PET-OMAD-S (machine-learned potential) gives MgHg₂Se₃ (Immm) (remark: without LO-TO splitting) a highest-frequency Γ mode without LO–TO splitting of 192 cm-1.

PET-MAD-S 1.6 (machine-learned potential) predicts that Nb3AsP2 (Cm) (Cm order with 25% unlike pairs) (remark: without LO-TO splitting) has a highest-frequency Γ mode without LO–TO splitting of 377 cm-1.